Computed values

[r2SCAN meta-GGA] Ag4Pt11Ir in No. 38, two dopants in close proximity: electronic DOS in a window of about ±0.4 eV centered on the Fermi energy = 0.798 states/eV per atom, pair interaction energy (negative = attractive) = -0.090 eV
[HSE06 hybrid DFT] Ir4La2GeAs3 in No. 115, neutral As self-interstitial, simulation box of 30 atoms: electronic DOS in a window of about ±0.4 eV centered on the Fermi energy = 0.363 states/eV per atom
[r²SCAN+SOC] SnCuZr in No. 186, neutral Zr vacancy defect, simulation box of 36 atoms: electronic DOS in a window of about ±0.4 eV centered on the Fermi energy = 0.362 states/eV per atom
[r2SCAN meta-GGA] AlNi6Fe in No. 123: electronic DOS in a window of about ±0.4 eV centered on the Fermi energy = 0.545 states/eV per atom, spin polarisation near the Fermi level = -46.67 %, largest atomic spin magnetic moment = 3.140 Bohr magnetons
[LDA (VWN)] AlPtZr in No. 189 (remark: doubtful: the cells may differ in a second way, such as a distortion that only some of them made, so their differences needn't come from the stated change): electronic DOS in a window of about ±0.4 eV centered on the Fermi energy = 0.635 states/eV per atom
[vdW-DF3-opt1] Ga3Al3Zn2Ti4 in No. 8: electronic DOS in a window of about ±0.4 eV centered on the Fermi energy = 0.475 states/eV per atom
[DFT (PBEsol)] YSi3 in I4/mmm, Yb substituting for Y (site 1 of 2), 1 in 8 (remark: doubtful: the average over energy may be far from the value at the Fermi level itself, and can even change the other way): electronic DOS in a window of about ±0.4 eV centered on the Fermi energy = 0.395 states/eV per atom
[rVV10] PtZrSe2Te2 in No. 156: electronic DOS in a window of about ±0.4 eV centered on the Fermi energy = 0.384 states/eV per atom
[r2SCAN meta-GGA] L21 CuNi2Sb: electronic DOS in a window of about ±0.4 eV centered on the Fermi energy = 0.485 states/eV per atom
[BEEF-vdW] B2 TiRu in Pm-3m: electronic DOS in a window of about ±0.4 eV centered on the Fermi energy = 0.321 states/eV per atom
[DFT (PBEsol)] Cu2Au3Zr3 in No. 189, Zr-site Nb, 1 of 9 replaced: electronic DOS in a window of about ±0.4 eV centered on the Fermi energy = 0.852 states/eV per atom
[r²SCAN+SOC] Y3N2 in No. 166, neutral interstitial C atom, simulation box of 35 atoms: electronic DOS in a window of about ±0.4 eV centered on the Fermi energy = 0.490 states/eV per atom
[HSE06 hybrid DFT] RuHfSc4 in No. 123, Sc-site Y (13-fold site), 1 of 16 replaced: electronic DOS in a window of about ±0.4 eV centered on the Fermi energy = 0.656 states/eV per atom
[r²SCAN+SOC] NiPt8La3 in No. 166, La-site Zr (20-fold site), 1 of 12 replaced: electronic DOS in a window of about ±0.4 eV centered on the Fermi energy = 0.645 states/eV per atom
[r2SCAN meta-GGA] Al12PtIrCo2 in No. 6: electronic DOS in a window of about ±0.4 eV centered on the Fermi energy = 0.452 states/eV per atom, spin polarisation near the Fermi level = -13.95 %, largest atomic spin magnetic moment = 1.578 Bohr magnetons
[HSEsol] AlCu7 in No. 225, Al-site Zn, 1 of 4 replaced: electronic DOS in a window of about ±0.4 eV centered on the Fermi energy = 0.218 states/eV per atom